DFT results

Crystal, System, Theory, "Distance from the Ir atom to its nearest neighbour, O (charge +1) [Å]", Displacement of the Ir atom from the lattice site (charge +1) [Å], "Distance from the Ir atom to its nearest neighbour, O (charge 0) [Å]", Displacement of the Ir atom from the lattice site (charge 0) [Å], "Distance from the Ir atom to its nearest neighbour, O (charge -1) [Å]", Displacement of the Ir atom from the lattice site (charge -1) [Å]
A-type La2O3, iridium-on-lanthanum substitution, DFT (r2SCAN), 1.89, 0.99, 1.89, 1.07, 1.98, 1.18